r2SCAN meta-GGA gives an additional C atom in a-W4N (in one cell, at the highest saddle of the easiest endless path, with nearby atoms W 2.01, W 2.07, W 2.24, W 2.24, W 2.54 Å away) (remark: a learned potential made the glass) an imaginary vibrational frequency of C in the fixed host (lowest of three modes) of 263 cm⁻¹, a vibrational frequency of C in the fixed host (middle of three modes) of 589 cm⁻¹ and a vibrational frequency of C in the fixed host (highest of three modes) of 685 cm⁻¹.